First-principles data

compound & symmetry & system & theory & remark & result & expt. \\
\hline
HfNi$_6$Ge & P-6m2 & - & DFT (PBEsol) & without LO-TO splitting & highest phonon wavenumber at q = 0 (without LO–TO splitting) 275 cm^-1 & - \\
Ta2O5 & Cmmm & +2% biaxial strain in the (001) plane & DFT (PBEsol) & - & computed band gap E$_g$ 2.07 eV & unstrained Ta2O5 (phase not stated): band gap = 3.9 eV \\
TaAg$_2$ & Cmcm & - & SOGGA & - & formation energy from the elements 0.38 eV/atom & - \\
Cu2HgGeSTe2Se & Cm & - & DFT (r2SCAN) & - & formation energy from the elements -0.22 eV/atom & - \\